Calculated properties

formula  space group  functional  remark  formation energy from the elements [eV/atom]
Ca2NiLi3Ga4  No. 115  r2SCAN+rVV10  -  -0.29
CoNi7  No. 187  PET-OMat-S (machine-learned potential)  -  0.02
Na2BrI  Imma  MACE-MPA-0 (machine-learned potential)  -  -1.54
Zr2AuAl  No. 139  DFT (r2SCAN)  -  -0.52
MnFeAu4Zn2  No. 123  mBEEF  doubtful: it includes the strain energy of another functional's geometry  -0.25
Nb2Ru  No. 140  SevenNet-l3i5 (machine-learned potential)  -  -0.10
Cd6HgTe7  No. 160  DFT-PBEsol  -  -0.33
Mg3TiRh4  P4/mmm  r2SCAN-L  -  -0.66
NaLaTa2O6  No. 225  AM05  doubtful: it includes the strain energy of another functional's geometry  -2.72
CaMg2Pt  Cmcm  DFT (LDA)  doubtful: it includes the strain energy of another functional's geometry  -0.63
ScAg2BiS4  P2/m  DFT (LDA)  doubtful: it includes the strain energy of another functional's geometry  -0.76
Sb4N6S  No. 58  DFT-PBEsol  -  0.88